First-principles data

Cu₃NbNi₄O₁₂ (Cm) | r2SCAN+U | ΔHf: -1.14 eV atom⁻¹
In₂Rh₃Zr₂ (R3̄m) | r2SCAN meta-GGA | ΔHf: -0.77 eV atom⁻¹
BS₄Tl₃ (C2) | r2SCAN+rVV10 | ΔHf: -0.38 eV atom⁻¹
La₃Rh₂Si₃ (Cmcm) | r2SCAN meta-GGA | ΔHf: -0.90 eV atom⁻¹
SrCa2SnO (P4/mmm) | r2SCAN meta-GGA | ΔHf: -1.74 eV atom⁻¹
AlCaRbTe₃ (Cmcm) | r2SCAN+rVV10 | ΔHf: -1.25 eV atom⁻¹
VMn3Co4 (I4/mmm) | r2SCAN meta-GGA | ΔHf: -0.22 eV atom⁻¹
CdI₄InRb (P2₁/m) | r2SCAN+rVV10 | ΔHf: -0.92 eV atom⁻¹
Co₄Ti₅V (P4/mmm) | r2SCAN meta-GGA | ΔHf: -0.31 eV atom⁻¹
B2 ScMg (Pm-3m) | r2SCAN meta-GGA | ΔHf: -0.04 eV atom⁻¹
Rb2NbSe2S (C2/m) | r2SCAN+rVV10 | ΔHf: -1.33 eV atom⁻¹
AlO₆TiV₂ (R3) | r2SCAN+U | ΔHf: -2.89 eV atom⁻¹
Sr2Rh4GaSb3 (P-4m2) | r2SCAN meta-GGA | ΔHf: -0.78 eV atom⁻¹
Zr4CoAu (P4/mmm) | r2SCAN meta-GGA | ΔHf: -0.33 eV atom⁻¹
C₅H₆S₄ (C2/c) | r2SCAN+rVV10 | ΔHf: 0.01 eV atom⁻¹
CuO₆SrTe₂ (C2/c) | r2SCAN+U | ΔHf: -1.60 eV atom⁻¹